Simulation summary

r2SCAN gives a dilute Al solute in L10 NiPt (P4/mmm) (remark: it replaces Ni) a heat of solution at saturation of 0.10 eV and a change of volume of 2.9 Å³ per solute atom.
r2SCAN predicts that dilute yttrium on the manganese site in manganese tetraboride (Pnnm) has a heat of solution at saturation of 10.08 eV and a change of volume of 16.5 Å³ per solute atom.
r2SCAN gives an isolated Ni solute atom in niobium monoarsenide (I4₁md) (remark: it replaces Nb) a heat of solution at saturation of 2.17 eV and a change of volume of -2.6 Å³ per solute atom.
r2SCAN gives an isolated Sb solute atom in Ge₃SiTi₄ (P2₁/m) (remark: it replaces Ge) a heat of solution at saturation of 1.21 eV and a change of volume of 8.6 Å³ per solute atom.
r2SCAN predicts that dilute lanthanum on the titanium site in anti-rutile dititanium nitride has a heat of solution at saturation of 3.93 eV and a change of volume of 15.4 Å³ per solute atom.
r2SCAN predicts that an isolated Se solute atom in Cu₆Sn₅ (C2/c) (remark: it replaces Sn) has a heat of solution at saturation of 0.92 eV and a change of volume of -1.3 Å³ per solute atom.
r2SCAN predicts that an isolated Ta solute atom in AlCo₂Fe (Fm-3m) (remark: it replaces Fe) has a heat of solution at saturation of 0.41 eV, a change of volume of 7.9 Å³ per solute atom and a solute moment of -0.2 μB.
r2SCAN gives a dilute Fe solute in V3B2 (P4/mbm) (remark: it replaces V) a heat of solution at saturation of 0.39 eV, a change of volume of -2.2 Å³ per solute atom and a solute moment of 2.0 μB.
r2SCAN gives an isolated Co solute atom in CGdRu₂Si (Cmcm) (remark: it replaces Ru) a heat of solution at saturation of 0.07 eV and a change of volume of -4.6 Å³ per solute atom.
r2SCAN gives an isolated Co solute atom in B2 AlSc (remark: it replaces Al) a heat of solution at saturation of -0.03 eV, a change of volume of -4.5 Å³ per solute atom and a solute moment of 1.8 μB.
r2SCAN gives an isolated Ba solute atom in tetragonal yttrium disilicide (remark: it replaces Y) a heat of solution at saturation of 0.74 eV and a change of volume of 15.5 Å³ per solute atom.
r2SCAN gives dilute oxygen on the carbon site in α-tungsten monocarbide a heat of solution at saturation of 0.64 eV and a change of volume of -0.1 Å³ per solute atom.
r2SCAN predicts that an isolated Ga solute atom in Ge₆HfMn₆ (P6/mmm) (remark: it replaces Ge) has a heat of solution at saturation of 0.02 eV, a change of volume of 0.5 Å³ per solute atom and a solute moment of 0.1 μB.
r2SCAN predicts that an isolated As solute atom in CoFe₂Ge (F-43m) (remark: it replaces Ge) has a heat of solution at saturation of 0.46 eV and a change of volume of -0.3 Å³ per solute atom.
r2SCAN predicts that an isolated Si solute atom in Pt₂Sn₃ (P6₃/mmc) (remark: it replaces Sn) has a heat of solution at saturation of 0.19 eV and a change of volume of -9.5 Å³ per solute atom.
r2SCAN gives an isolated Al solute atom in GaHf₂ (I4/mcm) (remark: it replaces Ga) a heat of solution at saturation of 0.11 eV and a change of volume of 1.7 Å³ per solute atom.